Simulation summary

Task: estimate the r²SCAN result for the (101̄0) facet of Ag1 Al3 Sc3 Si2 (space group P6̄2m, no. 189) (outermost layer Sc, subsurface Si).
Answer: vacuum work function 3.2 eV